When ordered HfS₀.₅Te₁.₅ [C2/m] (+3% biaxial strain in the (100) plane) is calculated with rev-vdW-DF2, the density of electronic states g(E) within roughly 0.4 eV on either side of the Fermi level is 0.233 states/eV per atom, the E_strained − E_unstrained is 13.41 meV per atom and the mean in-plane normal stress in the tension-positive convention is 2.413 GPa.